First-principles data

* aminated monoclinic HfO2(001), with 3.8 bridging NH2 and 3.8 bridging OH per nm², MoF6 adsorbed, 1.06 nm² cell: ωB97M-V//r2SCAN+rVV10 (remark: not checked against measurements; includes a surface proton's move; the slab has a lower form) E_ads of the molecule (negative = bound) -1.51 eV